Within r²SCAN, Co substituting for Ru at the coincidence interface of RuAl(110) with Si-terminated 3C-SiC(111) (one solute atom per 1.64 nm², matched at 13:20 surface cells, rotated by 16.1°, SiC strained by 0.8% and -1.3%) (remark: not checked against measurements; an idealized interface, with no sites tried inside the SiC) is found to have a min E$_{seg}$ vs. substitutional solute in bulk RuAl (E$_{seg}$ < 0: segregation favored) of -0.26 eV.
Within r²SCAN, Si substituting for Ru at the Σ3 (112)[1$\bar{1}$0] symmetric tilt grain boundary in RuAl with the CsCl structure (substituting on the most open Ru site, one solute atom per 0.87 nm²) (remark: not checked against measurements; the host has moments that may be an artifact) is found to have an E$_{seg}$ vs. substitutional solute in bulk RuAl (E$_{seg}$ < 0: segregation favored) of -0.13 eV.
Within r²SCAN, P substituting for Al at the coincidence interface of RuAl(110) with O-terminated α-quartz SiO2(0001) (one solute atom per 1.26 nm², matched at 10:6 surface cells, rotated by 0°, SiO2 strained by 1.1% and -1%) (remark: not checked against measurements; an idealized interface, with no sites tried inside the SiO2; the partner has distorted; may not be fully relaxed; the host has moments that may be an artifact; the interface was relaxed in a higher electronic state) is found to have a min E$_{seg}$ vs. substitutional solute in bulk RuAl (E$_{seg}$ < 0: segregation favored) of -0.42 eV.